Computed values

1. ZrSi in P2_1/m: DFT (LDA) density of states within about 0.4 eV of the Fermi level 0.321 states/eV per atom
2. Pt3Se4Te2 in C2/m: optB88-vdW density of states within about 0.4 eV of the Fermi level 0.317 states/eV per atom
3. Y6Pt3AlGa2 in C2: DFT-PBEsol density of states within about 0.4 eV of the Fermi level 0.799 states/eV per atom, shear modulus (Hill average) 29.20 GPa, Young's modulus (Hill average) 78.74 GPa, highest zone-centre vibration of the computed cell 301.3 cm⁻¹, energy of mixing from Y2PtAl and Y2PtGa in the Amm2 structure -1.273 meV/atom, Poisson's ratio (Hill average) 0.348
4. WRu3Si2 in P4/mmm: vdW-DF-C09 density of states within about 0.4 eV of the Fermi level 0.421 states/eV per atom
5. Y5P in C2/m: DFT-r2SCAN density of states within about 0.4 eV of the Fermi level 1.222 states/eV per atom, highest zone-centre vibration of the computed cell 342.9 cm⁻¹
6. MgYScPt2 in F222: r²SCAN+SOC density of states within about 0.4 eV of the Fermi level 0.597 states/eV per atom
7. Ti3Al3Si2C4 in P-3m1: DFT (LDA) density of states within about 0.4 eV of the Fermi level 0.284 states/eV per atom
8. Sr2PdAlGa2 in P-6m2: DFT-PBEsol density of states within about 0.4 eV of the Fermi level 0.601 states/eV per atom, highest zone-centre vibration of the computed cell 310.2 cm⁻¹, energy of mixing from Sr2PdGa3 and Sr2PdAl3 in the P-6m2 structure 0.063 meV/atom